Crystal	System	Method	Remark	Lower bound on log10 of the Si3N4:SiO2 uptake-rate ratio at 150 °C	Lower bound on log10 of the Si3N4:SiO2 uptake-rate ratio at 250 °C	Lower bound on log10 of the Si3N4:SiO2 uptake-rate ratio at 350 °C	Upper estimate of the log10 relative uptake rate, Si3N4 versus SiO2, at 150 °C	Upper estimate of the log10 relative uptake rate, Si3N4 versus SiO2, at 250 °C	Upper estimate of the log10 relative uptake rate, Si3N4 versus SiO2, at 350 °C
amorphous Si3N4 bearing 4.3 NH2 and 4.3 NH nm⁻² compared with amorphous SiO2 bearing 4.1 OH nm⁻²	initial uptake of tricarbonyl(trimethylenemethane)ruthenium after the inhibitor acetylacetone (enol) (100 Pa; a layer with a one-molecule gap in each cell wherever it stays), precursor at 10 Pa	transition-state theory on rev-vdW-DF2//r2SCAN+rVV10 (no better than guessing on published processes)	this method missed its lab check on sticking probabilities; first steps on ideal surfaces, not a film's selectivity; one patch of a glass that a learned potential made; the limits are for a further step that takes 1 s or no time; the reference surface relaxed to a lower form; the slab has a lower form; this approach missed its lab check on selectivity	-6.4	-6.5	-5.2	-1.2	1.4	3.4